First-principles data

Task: estimate the r2SCAN+rVV10 result for a neutral Bi atom on Si's site in Br-passivated Si(001)-(2×1) (2.36 nm² cell).
Answer: ⟨d(Bi–host)⟩ for the bonds of Bi in the top atomic layer 2.76 angstrom, mean Bi–host bond distance with Bi in the 2nd atomic layer 2.70 angstrom, mean Bi–host bond length at a layer-3 site between the dimer rows 2.66 angstrom, mean host–Bi bond length for substitutional Bi in the third atomic layer under a dimer row 2.64 angstrom, mean bond length of Bi to its host neighbors in the fourth layer, inter-row site 2.66 angstrom and mean bond length of Bi to its host neighbors in the fourth layer below a dimer row 2.62 angstrom